Simulation summary

compound; space group; functional; result
YNi₅Al₇; Imm2; r2SCAN; "unscreened Drude ħω_p 2.72 eV; minimum Drude plasma frequency over polarization directions 2.16 eV; lowest plasmon energy 17.13 eV; plasmonic figure of merit −ε′/ε″ at 633 nm 0.06; solar absorptance at zero transmittance 41 %; daylight transmittance of a 10 nm film 28 %"
Y₃Te₂Se₂; C2/m; r²SCAN+rVV10; "unscreened Drude ħω_p 3.12 eV; minimum Drude plasma frequency over polarization directions 2.63 eV; lowest plasmon energy 1.35 eV; transparency window width above the plasmon energy 0.93 eV; solar absorptance at zero transmittance 69 %; daylight transmittance of a 10 nm film 74 %"
Ca2Rh5InAs2; P4/mbm; r2SCAN; "unscreened Drude ħω_p 3.34 eV; minimum Drude plasma frequency over polarization directions 1.89 eV; lowest plasmon energy 12.34 eV; plasmonic figure of merit −ε′/ε″ at 633 nm 0.03; solar absorptance at zero transmittance 45 %; daylight transmittance of a 10 nm film 27 %"
Ti₂CrPtN; P4/mmm; r2SCAN; "unscreened Drude ħω_p 3.29 eV; lowest plasmon energy 11.16 eV; solar absorptance at zero transmittance 47 %; daylight transmittance of a 10 nm film 22 %; mean imaginary part of the interband dielectric function from 800 to 2500 nm 26"
Cu₂SbTe₂; P6₃/mmc; r²SCAN+rVV10; "unscreened Drude ħω_p 3.88 eV; lowest plasmon energy 16.64 eV; plasmonic figure of merit −ε′/ε″ at 633 nm 0.42; solar absorptance at zero transmittance 34 %; daylight transmittance of a 10 nm film 18 %; width of the hyperbolic region 0.00 eV"
LiYbGaF₆; P-31c; r2SCAN; "unscreened Drude ħω_p 0.90 eV; lowest plasmon energy 0.72 eV; transparency window width above the plasmon energy 2.75 eV; solar absorptance at zero transmittance 94 %; daylight transmittance of a 10 nm film 99 %; width of the hyperbolic region 0.00 eV"
Y₂Mg₂In; R-3m; r2SCAN; "unscreened Drude ħω_p 3.61 eV; minimum Drude plasma frequency over polarization directions 3.47 eV; lowest plasmon energy 11.94 eV; plasmonic figure of merit −ε′/ε″ at 633 nm 0.31; solar absorptance at zero transmittance 42 %; daylight transmittance of a 10 nm film 36 %"
Y₂Zn₃Ge; Pmm2; r2SCAN; "unscreened Drude ħω_p 4.29 eV; minimum Drude plasma frequency over polarization directions 3.58 eV; lowest plasmon energy 13.80 eV; plasmonic figure of merit −ε′/ε″ at 633 nm 0.24; solar absorptance at zero transmittance 45 %; daylight transmittance of a 10 nm film 45 %"
YSc3Ga4; P4/mmm; r2SCAN; "unscreened Drude ħω_p 3.95 eV; lowest plasmon energy 14.19 eV; plasmonic figure of merit −ε′/ε″ at 633 nm 0.02; solar absorptance at zero transmittance 41 %; daylight transmittance of a 10 nm film 18 %; width of the hyperbolic region 0.00 eV"
ScAg₄; I4/m; r2SCAN; "unscreened Drude ħω_p 4.42 eV; lowest plasmon energy 9.20 eV; plasmonic figure of merit −ε′/ε″ at 633 nm 0.25; solar absorptance at zero transmittance 42 %; daylight transmittance of a 10 nm film 24 %; width of the hyperbolic region 0.00 eV"
Ca₂Ni; C2/m; r²SCAN+rVV10; "unscreened Drude ħω_p 2.97 eV; minimum Drude plasma frequency over polarization directions 2.67 eV; lowest plasmon energy 9.53 eV; plasmonic figure of merit −ε′/ε″ at 633 nm 0.44; solar absorptance at zero transmittance 39 %; daylight transmittance of a 10 nm film 35 %"
SrRh3Si2; Imma; r2SCAN; "unscreened Drude ħω_p 4.14 eV; minimum Drude plasma frequency over polarization directions 2.11 eV; lowest plasmon energy 16.91 eV; plasmonic figure of merit −ε′/ε″ at 633 nm 0.02; solar absorptance at zero transmittance 45 %; daylight transmittance of a 10 nm film 29 %"
Hf3Zr3GeSb2; P-62m; r2SCAN; "unscreened Drude ħω_p 1.80 eV; lowest plasmon energy 17.65 eV; plasmonic figure of merit −ε′/ε″ at 633 nm 0.05; solar absorptance at zero transmittance 45 %; daylight transmittance of a 10 nm film 22 %; width of the hyperbolic region 0.00 eV"
NiRu₃As₄; Pm; r2SCAN; "unscreened Drude ħω_p 2.80 eV; minimum Drude plasma frequency over polarization directions 2.09 eV; lowest plasmon energy 22.07 eV; solar absorptance at zero transmittance 49 %; daylight transmittance of a 10 nm film 23 %; width of the hyperbolic region 0.00 eV"
NiNTe; P2₁/c; r²SCAN+rVV10; "unscreened Drude ħω_p 2.60 eV; minimum Drude plasma frequency over polarization directions 0.36 eV; lowest plasmon energy 3.37 eV; transparency window width above the plasmon energy 0.00 eV; solar absorptance at zero transmittance 62 %; daylight transmittance of a 10 nm film 52 %"
Hf₄InAlC₂; P-6m2; r2SCAN; "unscreened Drude ħω_p 4.19 eV; minimum Drude plasma frequency over polarization directions 2.04 eV; lowest plasmon energy 15.88 eV; solar absorptance at zero transmittance 49 %; daylight transmittance of a 10 nm film 28 %; width of the hyperbolic region 0.00 eV"